First-principles data

At the DFT (PBEsol) level, ordered GeTe0.5S0.5 in Pm shows an energy relative to the composition-weighted average of GeTe and GeS in their R3m forms of 57.56 meV per atom.
At the DFT (PBEsol) level, the (010) surface of LuZr in Cm (6.6 Å film) shows an electronic DOS in a window of about ±0.2 eV centered on the Fermi energy of 1.293 states/eV per atom.
According to DFT (r2SCAN), ordered Si0.125Ge0.875 in Cm has a volume of 22 Å³ per atom.
At the PBE+D3(BJ) level, a bismuth dopant on a selenium site (Bi_Se) (site 2 of 3) in ordered InSe0.75S0.25 in P3m1 (16.7% Bi doping) shows a unit-cell parameter a of 3.963 Å, a cell parameter along the c axis of 16.99 Å, an average bond length at the dopant site (3 nearest neighbors) of 2.995 Å and a relative change in volume per atom of 1.584 %.